DFT results

formula	symmetry	theory	formation energy from the elements [eV/atom]
Be2 W1	Fd-3m, cubic	DFT-r2SCAN	-0.32
Al2 Ga2 Li5	P-3m1, trigonal	DFT-PBEsol	-0.29